Simulation summary

Task: estimate the r2SCAN molecular dynamics result for the recoil ejection of Cl from the surface of initially bare cubic TaN(100), then modified (added Cl: 7.8 per nm²) (0.77 nm² slab at 0 K, outermost Cl with 1 bond to substrate Ta, launched at 4.227 eV along the outward normal, single run).
Answer: greatest force pulling the Cl back 2.64 eV/Å, rise of the Cl at the greatest force 0.50 Å, angle of its flight from the normal (as the Cl comes clear) 3 degrees, kinetic energy of its lateral motion (as the Cl comes clear) 0.00 eV, kinetic energy of the slab (as the Cl comes clear) 0.23 eV and largest displacement in the slab (as the Cl comes clear) 0.13 Å

Task: estimate the LAK on r2SCAN geometries result for a Ga atom (bonded to 4 O; 3.18 Å from the defect) at interstitial H (charge -1; as a hydroxyl; nearest metals Ga at 2.4 Å, Zn at 2.5 Å, Zn at 2.7 Å, Ga at 3.2 Å and Ga at 3.2 Å) in amorphous Ga-Zn-O with Ga:Zn = 2:1 (remark: such values missed their lab check; a learned potential made the glass; metals trap two of the electrons).
Answer: quadrupole coupling C_Q of ⁷¹Ga -15.4 MHz

Q: What does LAK with a full core hole on r2SCAN geometries give for an O atom (of a hydroxyl; neighbours Ga at 1.88 Å (which has 4 O), Zn at 1.96 Å (4 O); H at 0.993 Å; 0.99 Å from the defect) at interstitial H (charge +1; as a hydroxyl; nearest metals Zn at 2.4 Å, Ga at 2.4 Å, Zn at 2.5 Å, Zn at 2.7 Å and Ga at 2.9 Å) in amorphous Ga-Zn-O with Ga:Zn = 1:2 (broadened by 1 eV, energy scale aligned to the experimental peak of ZnO) (remark: not checked against measurements; a learned potential made the glass)?
A: The peak cross-section of the O K-edge absorption (1st of 2 peaks) is 0.85 Mb and the peak cross-section of the O K-edge absorption (2nd of 2 peaks) is 1.61 Mb.

Q: What does r2SCAN meta-GGA give for diffusion of the pair of substitutional Pt and a vacancy on Ni sites along the Σ3 (111)[1-10] symmetric tilt grain boundary in CsCl-type NiAl (remark: not checked against measurements; a lower path may exist)?
A: The migration barrier (along [1-10]) is 2.72 eV, the migration barrier (along [11-2]) is 2.72 eV, the migration barrier in the easiest direction minus the bulk's is -0.34 eV and the migration barrier in the easiest direction minus the bulk's, plus the segregation energy is -0.80 eV.

Task: estimate the transition-state theory with Eckart tunneling on PW6B95-D3(BJ)//ωB97X-D3(BJ) result for the ligand-exchange pathway from Al(C2H5)(CH3)Cl + Zn(C2H5)2 to Al(C2H5)2Cl + Zn(C2H5)(CH3) in the gas phase (remark: not checked against measurements; overstated, as the saddle lies below the reactants).
Answer: log10 of the rate constant in cm³ molecule⁻¹ s⁻¹ (100 °C, high-pressure limit) -9.8, log10 of the rate constant in cm³ molecule⁻¹ s⁻¹ (200 °C, high-pressure limit) -10.1, log10 of the rate constant in cm³ molecule⁻¹ s⁻¹ (300 °C, high-pressure limit) -10.9 and log10 of the rate constant in cm³ molecule⁻¹ s⁻¹ (400 °C, high-pressure limit) -11.6

Q: What does LAK on r2SCAN geometries give for an In atom (bonded to 5 O and 1 H; to 6 O without the defect; 2.30 Å from the defect) at an O vacancy holding one H (charge -1; as H on metal; the missing O was bonded to 2 In and 2 Ga; nearest metals Ga at 1.8 Å, In at 2.3 Å, In at 2.6 Å, Ga at 3.4 Å and Ga at 3.5 Å) in amorphous In-Ga-O with In:Ga = 3:1 (remark: such values missed their lab check, which had only other elements; a learned potential made the glass; the structure isn't a minimum in HSE06; it may ionize in a larger cell; metals trap two of the electrons, and in HSE06 such forms are almost never as stable as charge +1; includes a lasting rearrangement of the glass)?
A: The quadrupole coupling C_Q of ¹¹⁵In is -218 MHz.

Task: estimate the r2SCAN+rVV10//rev-vdW-DF2 result for the reaction Si2H6* → SiH3SiH2* + H* on Si-terminated IrSi(011) (axes b < a < c) precovered with 5.1 F per nm² (1.57 nm² cell) (remark: the same calculation in rev-vdW-DF2 missed its lab check on clean surfaces' barriers; an adsorbed state may be short-lived; it may split as it lands).
Answer: activation barrier from the adsorbed reactant 0.08 eV

Q: What does PBEsol with a finer k-mesh on r2SCAN+rVV10 geometries give for a Pca2_1 HfO2(001) ferroelectric capacitor with Si-terminated WSi2(001) electrodes under short-circuit boundary conditions (8 cation planes thick, tetragonal WSi2 strained to fit the film, abrupt single-domain model, polarization counted from cubic fluorite, polarized from bottom to top, with one O moved from the film's outermost layer into the electrode at the bottom interface, one per 52 Å², neutral cell) (remark: the same calculation in r2SCAN+rVV10 missed its lab check)?
A: The energy to move that O into the electrode is 3.60 eV.

Q: What does ωB97M-V/SMD//B3LYP-D4 give for Si-N bond scission by aqueous H3PO4 in Si(OH)3-NH2 (a model cluster for Si3N4) (with 6 extra explicit water molecules and 1 M etchant, via an associative route) (remark: this method missed its lab check; ωB97M-V's Si-N barriers are far below those from measured etch rates)?
A: The gas-phase electronic part of the Gibbs energy barrier at 25 °C is 54.0 kJ/mol, the continuum solvation part of the Gibbs energy barrier at 25 °C is -16.8 kJ/mol, the zero-point part of the Gibbs energy barrier at 25 °C is -9.6 kJ/mol, the thermal enthalpy part of the Gibbs energy barrier at 25 °C is 0.4 kJ/mol and the entropic (-TΔS) part of the Gibbs energy barrier at 25 °C is -1.2 kJ/mol.

Q: What does HSE06-D3(BJ)//r2SCAN+rVV10 give for a neutral Bi atom on Ge's site in clean Ge(111)-2×2 with adatoms (1.66 nm² cell) (remark: r2SCAN+rVV10 missed its lab check)?
A: The segregation energy from the sixth atomic layer to an adatom's place (negative if favourable) is -1.48 eV, the segregation energy from the sixth atomic layer to the top atomic layer (a site that bears an adatom) (negative if favourable) is -1.13 eV, the segregation energy from the sixth atomic layer to the top atomic layer (a threefold site) (negative if favourable) is -1.38 eV, the segregation energy from the sixth atomic layer to the second atomic layer (negative if favourable) is -0.72 eV and the segregation energy from the sixth atomic layer to the third atomic layer (negative if favourable) is -0.40 eV.

Q: What does TASK give for Zn substituting for Hf near the a-HfO2/a-In3GaZn2O8 interface (layer: amorphous HfO2, distance from interface 2: 0.9 Å, bonded atoms: 8 O) (remark: one site in one model; includes a wider rearrangement of the stack; involves a charge at which the stack's own anions bond to each other; the same calculation in HSE06 missed its lab check)?
A: The effective correlation energy U (charge 0) is 0.59 eV and the effective correlation energy U (charge -1) is -0.24 eV.

Q: What does HSE06 hybrid DFT give for N_Se in alpha-GeSe (remark: not converged with the cell's size; a charge may not be stable; not checked against measurements)?
A: The transition level above valence band (+1/0) is 0.12 eV and the transition level above valence band (0/-1) is 0.19 eV.